Calculated properties

* ScMo2B6 in P6/mmm: PET-OMat-S (machine-learned potential) minimum optical phonon frequency ω_min at the Γ point (imaginary modes negative) 175.6 cm-1
* Ta2GaC MAX phase in P63/mmc, +2.4% biaxial strain in the (0001) plane, other dimensions held: r²SCAN minimum optical phonon frequency ω_min at the Γ point (imaginary modes negative) 59.38 cm-1